| Formula | Symmetry | Theory | Mean Bader effective charge QB of Hf [e] | Mean Bader effective charge QB of Zn [e] | Mean Bader effective charge QB of C [e] |
|---|---|---|---|---|---|
| CHf3Zn3 | Fd-3m | r2SCAN meta-GGA | 1.49 | -0.70 | -2.35 |